With CHGNet 0.3.0+D3(BJ) (machine-learned potential), we obtain for SbI3Br2Cl6 in P-1 a lowest ω_opt(Γ) (< 0 if imaginary) of 10.54 cm-1.

With PBEsol, we obtain for W3Si4 in I4/mmm (+3.38% shear strain between [110] and [001]) a lowest ω_opt(Γ) (< 0 if imaginary) of 127.2 cm-1.

Calculations on InGaNAs in Pmc21 with r²SCAN yield a lowest ω_opt(Γ) (< 0 if imaginary) of 68.21 cm-1.

With HISS, we obtain for NbPt2 in Immm (+1% uniaxial strain along [010]) a lowest ω_opt(Γ) (< 0 if imaginary) of 108.7 cm-1.

With PBEsol, we obtain for AgCu2AlS4 in I-42m a lowest ω_opt(Γ) (< 0 if imaginary) of 63.56 cm-1, a phonon-limited basal-plane resistivity at room temperature of 54.66 μΩ-cm, a ρc (phonon-limited, 300 K) of 66.73 μΩ-cm, an electron-phonon coupling strength λ of 0.521 and an electron mean free path (EMFP) at room temperature of 3.674 nm.

With r²SCAN, we obtain for Ba2PtAu in Amm2 a lowest ω_opt(Γ) (< 0 if imaginary) of 45.02 cm-1.

Calculations on ordered Hf1.5Zr0.5BS in P3m1 with PBEsol yield a lowest ω_opt(Γ) (< 0 if imaginary) of 79.55 cm-1, a phonon-limited basal-plane resistivity at room temperature of 19.89 μΩ-cm, a ρc (phonon-limited, 300 K) of 100.8 μΩ-cm, an electron-phonon coupling strength λ of 0.388 and an electron mean free path (EMFP) at room temperature of 5.691 nm.

With HSE06, we obtain for ScHfAl in P4/nmm a lowest ω_opt(Γ) (< 0 if imaginary) of 54.84 cm-1.

With PBEsol, we obtain for BaSc2Y in P4/mmm a lowest ω_opt(Γ) (< 0 if imaginary) of 62.76 cm-1.

Calculations on Pb2CdS2Se in Cm (+1% biaxial strain in the (001) plane) with r²SCAN yield a lowest ω_opt(Γ) (< 0 if imaginary) of 35.94 cm-1, an average ε∞ of 10.29 and an isotropically averaged refractive index n(λ → ∞) of 3.207.

With PBEsol, we obtain for CaH4O2Br2 in C2/m a lowest ω_opt(Γ) (< 0 if imaginary) of 32.10 cm-1, an average ε∞ of 2.530 and an isotropically averaged refractive index n(λ → ∞) of 1.591.

Calculations on Co3PdC in Pm-3m with HISS yield a lowest ω_opt(Γ) (< 0 if imaginary) of 160.8 cm-1.